- W4As3S8 (space group P-3): r²SCAN calculated band gap 1.27 eV
- Ti8Ru13Ge7 (space group P-1): r²SCAN calculated band gap 0.00 eV
- TiVC2 (space group R-3m): r2SCAN+rVV10 calculated band gap 0.00 eV
- BiGeSbO6 (space group P312): HSE06 calculated band gap 3.80 eV
- OsSiAsP (space group Pnma): G0W0 with spin-orbit coupling calculated band gap 0.98 eV
- ordered Ga0.5Al0.5N (space group Pna2_1): HSE06 calculated band gap 4.39 eV
- W8Sb16O47S (space group P1): r2SCANh calculated band gap 2.24 eV
- CuTiS2 (space group R3m): r2SCANh calculated band gap 0.70 eV
- RbAg2AsS4 (space group I-42m): DD-r2SCANH with spin-orbit coupling calculated band gap 2.18 eV
- PbCu16Be7Ge7SiSe32 (space group P-42m): PBEsol calculated band gap 0.00 eV
- Li4Mg24Zn8Hf3O40 (space group P1): r²SCAN calculated band gap 4.31 eV
- Si7C7H4 (space group Amm2): HSE06 calculated band gap 2.68 eV
- silicon ditelluride (SiTe2) (space group I-42d): HSE06 calculated band gap 1.56 eV
- Na3AsSe3 (space group P213): HSE06 calculated band gap 2.83 eV
- NaCaSb (space group P4/nmm): HSE06 calculated band gap 1.53 eV
- LiCuZnTe2 (space group Cm): r²SCAN calculated band gap 1.10 eV
- Ba2(PO4)I (space group Pbcm): r2SCAN+rVV10 calculated band gap 4.67 eV
- ordered Mg1.5Hg0.5Pt3Ga (space group P4/mmm): r²SCAN calculated band gap 0.00 eV
- ZnBeSe2 (space group P-4m2): HSE06 calculated band gap 3.55 eV
- LiNbSeS (space group P6_3mc): r2SCAN+rVV10 calculated band gap 0.81 eV
- KMg4SbTe3 (space group P-3m1): HSE06 calculated band gap 1.76 eV
- Y2Nb2O7 (space group I41md): HSE06 calculated band gap 0.98 eV
- ordered ThTe1.5Se1.5 (space group Pm), start: r²SCAN: GW (G0W0@r2SCAN) calculated band gap 1.28 eV
- Sb4B3N3 (space group P321): HSE06 calculated band gap 0.65 eV
- Sc6TaTe7I7 (space group P-3): r2SCAN+D4 calculated band gap 0.42 eV
- Ba2Sr2Ca2H7Cl4F (space group Pmm2): HSE06 calculated band gap 2.81 eV
- Bi2MnO4 (space group P4_2/mbc): HSE06 calculated band gap 1.78 eV
- Cd3SiO4F2 (space group Pnma): evGW0 calculated band gap 4.87 eV
- Zn2AlO3F (space group P4_1): HSE06 calculated band gap 4.13 eV
- Ba3Hf2TaNbO12 (space group Cmmm): HSE06 calculated band gap 4.21 eV
- CaY2HfTe6 (space group C2/m): HSE06 calculated band gap 1.37 eV
- RbNa2Cu3P2 (space group R-3m): DD-r2SCANH with spin-orbit coupling calculated band gap 1.24 eV